First-principles data

I1 In1 S4 Sb2 (space group C2/m) | r2SCAN+rVV10 | nearest neighbours (Sb–S) 2.59 Å | nearest neighbours (In–S) 2.61 Å | nearest neighbours (Sb–I) 3.38 Å
Au1 Ta2 (space group Fmmm) | r2SCAN meta-GGA | mean Bader basin volume (Ta) 16.4 Å³ | mean Bader basin volume (Au) 19.9 Å³
C6 Cr2 Mn21 (space group P1) | r2SCAN meta-GGA | magnetisation 0.12 T | spin polarisation at Fermi level -17 %
As3 Co1 Hf5 (space group Pnma) | r2SCAN meta-GGA | elastic constant (C11) 259 GPa | elastic constant (C12) 97.4 GPa | elastic constant (C13) 101 GPa | elastic constant (C22) 244 GPa | elastic constant (C23) 107 GPa | elastic constant (C33) 219 GPa
La5Sn3C (space group P63/mcm) | r2SCAN meta-GGA | calculated band gap 0.0 eV
Cs4HgAs2 (space group R-3m) | r2SCAN + spin-orbit coupling | valence spin splitting 0.00 meV | valence spin splitting coefficient α 0.00 eV Å | conduction spin splitting 0.00 meV | conduction spin splitting coefficient α 0.00 eV Å
ordered Rb₀.₅K₀.₅SbS₂ (space group C2) | r2SCAN+rVV10 | electron density of states mass 1.3 m_e | effective density of conduction states at 300 K 3.9e+19 per cm³ | distance to the next conduction band 0.03 eV | hole mass 1.1 m_e | hole density of states mass 1.2 m_e | effective density of valence states at 300 K 3.1e+19 per cm³
Ba6 I2 Se3 (space group C2/m) | r2SCAN+rVV10 | mean Bader basin volume (Ba) 34.2 Å³ | mean Bader basin volume (Se) 43.4 Å³ | mean Bader basin volume (I) 51.7 Å³
Br5 Co1 Cs3 (space group I4/mcm) | r2SCAN+U+rVV10 | mean Bader charge (Cs) 0.84 e | mean Bader charge (Co) 1.07 e | mean Bader charge (Br) -0.72 e
Pd8BiP2 (space group C2/m) | r2SCAN meta-GGA | resistivity times mean free path along worst axis 22.6 ×10⁻¹⁶ Ω m²
Cu4 Mn1 S4 (space group I4̄2m) | r2SCAN meta-GGA | plasma frequency 2.49 eV | rms Fermi velocity 3.23 ×10⁵ m/s | resistivity times mean free path 28.2 ×10⁻¹⁶ Ω m² | lowest plasma frequency 2.23 eV | highest plasma frequency 2.61 eV | resistivity times mean free path along best axis 25.7 ×10⁻¹⁶ Ω m²
Cl6 Hg1 In1 V1 (space group C2) | r2SCAN+U+rVV10 | formation energy -1.2 eV per atom